With r²SCAN, we obtain for O_{i}-C_{i} in c-Si (charge 0, Cs symmetry, atom: the defect's O, with 3 Si as neighbours) a largest eigenvalue of the on-site force-constant matrix (all other atoms held fixed) of 29.0 eV/Å², a self-force constant along the middle principal axis with the rest of the lattice frozen of 11.6 eV/Å² and an on-site force constant along the softest direction (all other atoms fixed) of 4.27 eV/Å². Calculations on Cl on C's site next to Si on C's site in 4H-SiC in P63mc (4H polytype, charge +1, Cs symmetry, local vibrational mode: the 2nd highest of 3, in a phonon gap) with r²SCAN (remark: its lab check passed, but had no case like this; the structure may be metastable in r2SCAN) yield a change in harmonic wavenumber when the defect's silicon-28 atom is replaced by silicon-30 of -10.1 cm-1.